Formula & Symmetry & System & measured & Functional & Remark & Result \\
\hline
Ba₂LaTaO₆ & C2/m & - & - & DFT-PBE & - & E_form -3.1 eV per atom \\
In2GaSb3 & P3m1 & neutral Sb vacancy (next to 4 In), 24-atom cell & - & DFT-PBEsol & doubtful & near-Fermi-level density of states (DOS, window half-width ≈ 0.4 eV) 0.182 states/eV per atom \\
θ-Al₂O₃ & - & - & band gap 7.4 eV (θ) & HSE06@PBE & - & computed energy gap 6.2 eV \\
fcc Cu(111) surface & - & 10.5 Å thick film & Cu (fcc, Fm-3m): mean surface energy 1.75 J/m² & PBEsol+D3 & doubtful: it includes the strain energy of another functional's geometry & E_surf 2.5 J/m^2 \\